We ran r²SCAN on Sc3Cu2Zn3 in P-62m and found that its C11 is 141 GPa, its C12 is 59.7 GPa, its C13 is 70.3 GPa, its C33 is 112 GPa and its C44 is 46.4 GPa.